Simulation summary

sp²-bonded amorphous phase of BN, one Ar atom; PBE0-D3(BJ) on r2SCAN+rVV10 geometries (remark: not checked against measurements; the glass is a bond-switching model; in some cells counted from a lower form of the glass); energy of solution at the energetically preferred site (w.r.t. the free gas, negative means bound, median of 5 model cells): -0.19 eV
the gas-phase dissociative ionization e⁻ + SiH(NSi2H6) → SiH + NSi2H6⁺ (rearranged) + 2 e⁻; PBE0-D3(BJ)//ωB97X-D3(BJ) (remark: not checked against measurements); thermodynamic threshold energy at 0 K: 10.36 eV
neutral Cr atom interacting with a neutral I atom in vacuum, zero of energy at infinitely separated atoms, lowest electronic state obtained; scalar-relativistic LDA (remark: not checked against measurements); V(r = 0.7 Å): 635.9 eV; V(r = 0.8 Å): 397.9 eV; V(r = 0.9 Å): 258.8 eV; V(r = 1 Å): 169.4 eV; V(r = 1.1 Å): 110.1 eV; V(r = 1.2 Å): 71.90 eV
gas-phase elimination of an atomic chlorine anion from RhCl(NH2)⁻ to leave Rh(NH2); ωB97M-V//ωB97X-D3(BJ) (remark: not checked against measurements); dissociation energy (T = 0 K): 2.19 eV